First-principles data

With r²SCAN, we obtain for ordered In₀.₂₅Ga₀.₅Al₀.₂₅Sb (I-4) an effective mass of electrons of 0.04 mₑ.
Calculations on Fr2LiScBr2Cl4 (I4/mmm) with TASK (remark: doubtful) yield an effective mass of electrons of 3.89 mₑ.
Calculations on ordered CuGaTe₁.₅Se₀.₅ (C2) with GGA-PBEsol (remark: doubtful: the gap is so narrow that the bands may be inverted) yield an effective mass of electrons of 0.03 mₑ.
Calculations on WMo3S8 (P-6m2) with GFN1-xTB (tight binding) (remark: doubtful: it relaxed to a cell whose proportions differ from the given one's by over 8%) yield an effective mass of electrons of 0.90 mₑ.
Calculations on CaSr₂B₂O₆ (C2/m) with r²SCAN yield an effective mass of electrons of 0.60 mₑ.
With r²SCAN, we obtain for BiSrNa (F-43m) an effective mass of electrons of 0.15 mₑ.
Calculations on ScZn₂LiSe₄ (I-42m) with optB88-vdW yield an effective mass of electrons of 0.30 mₑ.
With HISS, we obtain for SnCdCu₂Te₃S (Cm) (remark: doubtful) an effective mass of electrons of 0.13 mₑ.
With r²SCAN, we obtain for Ba2ZrGeO6 (P4/mmm) an effective mass of electrons of 0.33 mₑ.
Calculations on BiSrBaF (P4/nmm) with r²SCAN (remark: doubtful) yield an effective mass of electrons of 1.05 mₑ.
Calculations on Rb2LiTcO4 (I-4) with r2SCAN-L yield an effective mass of electrons of 2.20 mₑ.
With GGA-PBEsol, we obtain for NaKSeO4 (I-4) an effective mass of electrons of 0.65 mₑ.